Calculated properties

crystal	system	method	remark	electrostatic potential step Δφ at -2 V/nm [mV]	electrostatic potential step Δφ at -1 V/nm [mV]	electrostatic potential step Δφ at -0.4 V/nm [mV]	electrostatic potential step Δφ at 0 V/nm [mV]	electrostatic potential step Δφ at 0.4 V/nm [mV]	electrostatic potential step Δφ at 1 V/nm [mV]
3L-WS2 in the AbA-BcB-AbA configuration	stacking read from the bottom up, capitals denote anions, perpendicular displacement field D/ε0, positive from bottom to top, ions clamped, steps taken as upper minus lower vacuum with the bare field's potential drop subtracted	DFT (LDA)	not checked against measurements	-3104.9	-1552.4	-621.0	0.0	621.0	1552.4
3-layer stack of BN in Ab Ca Ab stacking	stacking read from the bottom up, capitals denote anions, perpendicular displacement field D/ε0, positive from bottom to top, ions clamped, steps taken as upper minus lower vacuum with the bare field's potential drop subtracted	DFT (LDA)	not checked against measurements	-1249.7	-625.0	-250.0	0.0	250.0	625.0
4 ML MoSe2 with layer sequence (AbA)(BcB)(CaC)(AbA)	stacking read from the bottom up, capitals denote anions, perpendicular displacement field D/ε0, positive from bottom to top, ions clamped, steps taken as upper minus lower vacuum with the bare field's potential drop subtracted	r²SCAN+rVV10	not checked against measurements	-4618.1	-2382.6	-1041.9	-148.1	745.7	2086.3
3-layer stack of InSe in AbbA CaaC AbbA stacking	stacking read from the bottom up, capitals denote anions, perpendicular displacement field D/ε0, positive from bottom to top, ions clamped, steps taken as upper minus lower vacuum with the bare field's potential drop subtracted	r²SCAN+rVV10	not checked against measurements	-4323.7	-2161.4	-864.5	0.0	864.5	2161.5
van der Waals stack of 3 MoS2 monolayers in an AbA–CaC–AbA arrangement	stacking read from the bottom up, capitals denote anions, perpendicular displacement field D/ε0, positive from bottom to top, ions clamped, steps taken as upper minus lower vacuum with the bare field's potential drop subtracted	r²SCAN+rVV10	not checked against measurements	-3079.4	-1539.6	-615.9	0.0	615.8	1539.6